Within optB88-vdW, a film, in (11-20) orientation, of BaGeZn (~9 Å thick, outermost Ba replaced by Ca) is found to have an ionization energy of 3.62 eV. Within LAK, the (001) surface of MgHf2O5 [Cmcm] (10.4 Å film) is found to have an ionization energy of 5.73 eV.